rutile TiO2 with 1 Ga for Ti and 1 Cl for O in 8 formula units, lowest arrangement found, stress-free, space group Cm | r²SCAN+rVV10 (remark: not checked against measurements) | average distance from Ga to its bonded neighbors 1.979 Å | smallest nearest-neighbor distance around Ga 1.904 Å | effective coordination number of Ga 5.4 | maximum gallium offset with respect to its site in the ideal structure 0.22 Å | average distance from Ti to its bonded neighbors 1.935 Å | smallest nearest-neighbor distance around Ti 1.793 Å
vacancy-compensated Al-doped Pca2₁ HfO2, Al on 6.25% of cation sites and vacancies on 1.56% of O sites, film orientation (001), biaxial strain +2%, alloy model: one Hf30Al2O63 SQS, domain state: single, tensor axes: 1 = long axis, 3 = P direction from the fluorite reference | r²SCAN+rVV10 (remark: not checked against measurements) | C44 79 GPa | C55 40 GPa | C66 86 GPa
Cu(CH3NC(CH3)NCH2) adsorbed on Al-terminated θ-CuAl2(001) | rev-vdW-DF2 (remark: some starts fell apart, so it may be short-lived) | shortest bond between an Cu atom of the adsorbate and an Cu atom of the surface 2.36 Å | closest Cu(ads)–Al(surf) contact 2.52 Å | closest C(ads)–Al(surf) contact 2.05 Å | closest N(ads)–Al(surf) contact 1.91 Å | length of the longest C-N bond within the adsorbed species 1.47 Å | intra-adsorbate C–C bond length 1.50 Å
RuAl in Pm-3m, Mo migration by the vacancy mechanism, on Al's site, paired with a vacancy of Al, rich limits set by the pure elements or spontaneous vacancies, ignoring other compounds | optB86b-vdW on r²SCAN geometries (remark: the same calculation in r2SCAN missed its lab check; the vacancy wasn't relaxed in its final electronic state; diffusion in real samples may be far faster) | activation energy for diffusion including vacancy formation in the ruthenium-rich limit 6.30 eV | activation energy for diffusion including vacancy formation in the aluminum-rich limit 7.56 eV
B-substituted wurtzite GaN (25% cation-site substitution), zero pressure, one Ga36B12N48 SQS | r²SCAN+rVV10 | mean basal-plane Born effective charge of Ga (⊥ c) 2.61 e | mean Z*zz of Ga (z ∥ c) 2.78 e | mean basal-plane Born effective charge of B (⊥ c) 2.35 e | mean Z*zz of B (z ∥ c) 2.32 e | mean basal-plane Born effective charge of N (⊥ c) -2.54 e | mean Z*zz of N (z ∥ c) -2.66 e
InAl7N8 in Cm, monoclinic, K replacing Al, alloy with ordered site occupancy, 2a crystallographic site with 4 adjacent nitrogen atoms, 1.91 Å away on average | r²SCAN with HSE06 band edges + a polaron self-interaction correction (remark: a lower state may be missing) | ZPL (e⁻ capture at q = -1) 2.22 eV | structural relaxation energy after a defect of charge -1 captures an electron 0.70 eV | average phonon energy for electron capture in charge state -1 69 meV | lower bound on the HR factor for electron capture at charge -1 10.1 | classical energy barrier to non-radiative electron capture by the defect in charge state -1 0.83 eV | free-to-bound emission linewidth at 300 K (electron capture in charge state -1) 0.55 eV
alpha-quartz silicon(IV) oxide in P3221, trigonal, As replacing Si adjacent to Ge replacing Si, charge state +1 | r²SCAN | atoms-in-molecules (AIM) charge of one oxygen atom 0.7 Å from the defect's center -1.19 e | Bader charge of one O atom 2.3 Å from the defect center (lower value of the 2 types at that distance) -1.44 e | O QTAIM charge (single atom, 2.3 Å from the defect centre, higher-valued of 2 site types there) -1.33 e | Bader charge of one O atom 2.7 Å from the defect center (lower value of the 2 types at that distance) -1.44 e | O QTAIM charge (single atom, 2.7 Å from the defect centre, higher-valued of 2 site types there) -1.33 e | Bader charge of one O atom 2.9 Å from the defect center (lower value of the 2 types at that distance) -1.43 e
the gas-phase dissociative electron attachment e⁻ + SiHFI2 → SiHFI⁻ + I | B2GP-PLYP-D3(BJ)//ωB97X-D3(BJ) (remark: not checked against measurements) | 0 K thermochemical threshold energy 0.86 eV
surface-hydroxylated m-HfO2(-111) (2.3 OH_t and 2.3 OH_br per nm²), surface O atom (bonded to 3 Hf, and to Zr of the adsorbate; 1.1 Å below the adsorbate-free surface's top heavy atom) beside intact adsorbed Zr(NMe2)4, surface coverage 0.76 nm⁻² | HSE06 ΔSCF on r²SCAN+rVV10 geometries (remark: its lab check passed, but had no case like this; at best metastable, as a reacted form is lower) | EB(O 1s) (adsorbate-free surface E_vac = 0, calibrated to one experimental line) 535.17 eV | O 1s relative binding energy (substrate line set to zero) -0.03 eV
H/Si0.5Ge0.5(100)-(2×1) (two H per dimer, one on each atom), reaction Si-H* + Ge2H6 → Si-GeH2(GeH3)* + H2, slab cell with a surface area of 1.22 nm² | HSE06-D3(BJ)//r²SCAN+rVV10 (remark: not checked against measurements; one random arrangement of the alloy) | ΔE, separated reactants → adsorbed products -0.73 eV | reaction energy between isolated reactants and isolated products -0.66 eV | E_des of the gaseous product 0.07 eV
a-InGaZnO4 (low density, 4.75 g/cc), Zn atom (bonded to 4 O at 1.93 to 2.10 Å), defect-free, melt-quenched sample 8 | r²SCAN (remark: such values missed their lab check; a learned potential made the glass) | nuclear quadrupole coupling constant C_Q of ⁶⁷Zn 27.5 MHz | η (EFG) 0.33
cleavage of chlorine from surface-bound SiClOCH3, with SiOCH3 and Cl both staying adsorbed, on TaSi2(10-12) terminated by silicon | harmonic transition-state theory on rev-vdW-DF2 (remark: this method missed its lab check on barriers) | log10(k1/s⁻¹), forward step, T = 200 °C 9.2 | log10(k1/s⁻¹), forward step, T = 300 °C 10.0 | log10(k1/s⁻¹), forward step, T = 400 °C 10.5 | log10 of the reverse rate constant in s⁻¹ at 300 °C, per site at unit coverages 5.8
wurtzite beryllium monoxide in P63mc, hexagonal, Zn replacing Be, q = -2, defect density 1×10²⁰ cm⁻³, without phonon-carrier scattering, orientational average | r²SCAN + T-matrix and Boltzmann transport (remark: this method missed its lab check on dopants that give free carriers) | LTC at 300 K with the defect modelled solely by its mass difference ΔM 192 W m-1 K-1
gaseous IrFCl2⁺, doublet, cation of: dichlorofluoroiridium | ωB97X-D3(BJ) (remark: a ground state's spin is unsure) | distance between Ir and F 1.772 Å | shortest center-to-ligand Ir-Cl distance 2.086 Å | longest centre–ligand distance r_max(Ir–Cl) 2.112 Å | θ(Cl–Ir–Cl) 109 degrees | smallest Cl–Ir–F bond angle 118 degrees | widest angle at iridium between Ir–Cl and Ir–F bonds 133 degrees
amorphous Ga-Zn oxide (Ga:Zn = 1:5), O atom (bonded to 1 Ga and 2 Zn; to 1 Ga and 3 Zn without the defect; 3.17 Å from the defect) at interstitial H (charge +1; as a hydroxyl; nearest metals Zn at 2.6 Å, Zn at 2.7 Å, Zn at 2.8 Å, Zn at 3.0 Å and Zn at 3.0 Å) | LAK on r²SCAN geometries (remark: such values missed their lab check; a learned potential made the glass; includes a lasting rearrangement of the glass) | C_Q (e²qQ/h) of ¹⁷O 4.60 MHz
the gas-phase reaction Hf(CF3)(NMe2)3 → Hf(NMe2)3 + CF3 | a collision-limit estimate on ωB97M(2)//PBE0-D3(BJ) (remark: not checked against measurements) | upper-bound log10 k(p→∞) at 200 °C, with k in s⁻¹ -20.9 | upper-bound log10 k(p→∞) at 300 °C, with k in s⁻¹ -13.9 | upper-bound log10 k(p→∞) at 400 °C, with k in s⁻¹ -9.0
SrCu2Sb2 in P4/nmm, tetragonal, crystal structure from r2SCAN | LAK | (ρ₀λ)_a, constant mean free path 14.8 ×10⁻¹⁶ Ω m² | resistivity–mean free path product for transport along c, constant-λ approximation 49.1 ×10⁻¹⁶ Ω m² | resistivity scaling figure of merit ρλ (constant-λ approximation, from orientation-averaged σ) 19.3 ×10⁻¹⁶ Ω m²
two-atom system of uncharged Tc and Ag in free space, lowest-energy electronic solution found, interaction potential in units of the bare nucleus–nucleus Coulomb energy | scalar-relativistic r²SCAN (remark: not checked against measurements) | screening function χ at an internuclear separation of 0.8 Å 0.0155 | screening function χ at an internuclear separation of 0.9 Å 0.0103 | screening function χ at an internuclear separation of 1 Å 0.00706
hydroxylated bixbyite In2O3(111), with 3.4 bridging OH per nm², surface In atom (bonded to 5 O; 1.5 Å below the adsorbate-free surface's top heavy atom) beside the adsorbed product of the step O-H* + Hf(NEtMe)4 → O-Hf(NEtMe)3* + HNEtMe, coverage 0.56 per nm² | HSE06 ΔSCF on r²SCAN+rVV10 geometries (remark: its lab check passed, but had no case like this; the product may have lower forms; less sure, as electrons probably drifted into a level that the hole pulls down) | In 3d5/2 relative binding energy (substrate line set to zero) 0.51 eV
the gas-phase reaction WCl5(OMe) → WCl5 + OMe | ωB97M-V//PBE0-D3(BJ) (remark: not checked against measurements; unsure, as CCSD(T) disagrees; spin-orbit coupling is treated only roughly) | ΔH_diss(298 K) of the bond 244.3 kJ mol⁻¹ | reaction free energy at 298 K and 1 bar 193 kJ mol⁻¹ | reaction free energy at 500 K and 1 bar 158 kJ mol⁻¹ | reaction free energy at 700 K and 1 bar 124 kJ mol⁻¹
amorphous indium gallium zinc oxide with an atomic ratio of In:Ga:Zn = 1:3:2, O atom (bonded to 2 Ga and 1 Zn at 1.84 to 2.05 Å), defect-free, melt-quenched sample 4 | HSE06 on r²SCAN geometries (remark: such values missed their lab check; a learned potential made the glass) | C_Q (e²qQ/h) of ¹⁷O 6.64 MHz
w-ZnO with 2.08% S on the anion sublattice, Zn48O47S supercell, zero stress | r²SCAN+rVV10 | volume per cation 23.66 Å3 | ratio of lattice constants c/a 1.612 | mean u parameter 0.3793
La-doped antipolar orthorhombic Pbca Hf0.5Zr0.5O2 with 6.25% La on the cation sites and 1.56% charge-compensating O vacancies on the O sites, in-plane lattice fixed to the polar phase's (111) plane at -1% biaxial strain, most stable orientation of this phase, one Hf15Zr15La2O63 special quasirandom structure | HSE06 on r²SCAN+rVV10 geometries (remark: not checked against measurements) | theoretical E_gap (counting any defect levels) 5.09 eV
gas-phase ion-pair dissociation e⁻ + RuOCl → RuCl⁺ + O⁻ + e⁻ | B2GP-PLYP-D3(BJ)//ωB97X-D3(BJ) (remark: not checked against measurements; a ground state's spin is unsure) | 0 K thermochemical threshold energy 11.67 eV